{"formula": "ZrPtCoAl", "sg": "F-43m", "xc": "PET-OMat-S (machine-learned potential)", "remark": "not the ground state", "Voigt–Reuss–Hill shear modulus [GPa]": 42.07, "VRH-averaged elastic modulus E [GPa]": 115.7, "c11 [GPa]": 188.7, "c12 [GPa]": 137.0, "c44 [GPa]": 58.31, "Voigt-Reuss-Hill Poisson ratio ν_VRH": 0.375}
{"formula": "Zr2SiGeTeSe", "sg": "Pmm2", "xc": "HSE06", "calculated bandgap energy [eV]": 0.00}
{"formula": "BiSbF6", "sg": "Amm2", "xc": "LDA", "directional harmonic mean hole mass ⟨1/mh*⟩⁻¹ [mₑ]": 2.067}
{"formula": "CaSr3S4", "sg": "P4/mmm", "case": "+3% biaxial strain in the (100) plane, other dimensions held", "xc": "PBEsol", "strain-induced change in total energy [meV/atom]": 17.65, "mean in-plane stress (negative in compression) [GPa]": 3.441}
{"formula": "Al2Bi2BaO7", "sg": "R32", "xc": "HSE06", "calculated Eg (direct) [eV]": 4.785}
{"formula": "CaBa2S3", "sg": "Immm", "xc": "WC", "cell volume per atom [Å³/atom]": 29.0}
{"formula": "ZnLiRbO2", "sg": "I-4m2", "xc": "SevenNet-0 (machine-learned potential)", "cell volume per atom [Å³/atom]": 14.7}
{"formula": "L12 Pd3Ti", "xc": "r2SCAN", "density of states N(E) averaged over approximately EF ± 0.2 eV [states/eV per atom]": 0.509, "average vF [10⁵ m/s]": 2.244, "free-carrier plasma energy averaged over all directions [eV]": 2.684, "direction-averaged ρλ [10⁻¹⁶ Ω m²]": 30.84}